{"formula": "Si", "case": "substitutional nickel (Ni_Si), charge -1, spin 1/2, about Cs symmetry, nucleus: Ni with 4 Si at 2.23 to 2.27 Å, part of the defect and with the most spin", "xc": "HSE06", "remark": "transition-metal guests' couplings missed their lab check; not the lowest state that a search found; the ground state is unsure; much of the isotropic part may be the PAW potential's error; the orbital term is left out, and may be large", "principal ⁶¹Ni hyperfine value (smallest in size) [MHz]": 11.6, "principal ⁶¹Ni hyperfine value (middle in size) [MHz]": -33.5, "principal ⁶¹Ni hyperfine value (largest in size) [MHz]": 94.3, "core-polarization part of the isotropic ⁶¹Ni hyperfine coupling [MHz]": 45.1}
{"formula": "4H-SiC", "case": "nickel on the silicon site (Ni_Si), 4H polytype, charge -2, spin 1, on the hexagonal site of Si, about C3v symmetry, nucleus: Ni with 4 C at 2.01 to 2.03 Å, part of the defect and with the most spin", "xc": "HSE06", "remark": "transition-metal guests' couplings missed their lab check; much of the isotropic part may be the PAW potential's error; the orbital term is left out, and may be large", "principal ⁶¹Ni hyperfine value (smallest in size) [MHz]": 17.5, "principal ⁶¹Ni hyperfine value (middle in size) [MHz]": 17.5, "principal ⁶¹Ni hyperfine value (largest in size) [MHz]": 71.4, "core-polarization part of the isotropic ⁶¹Ni hyperfine coupling [MHz]": 69.4}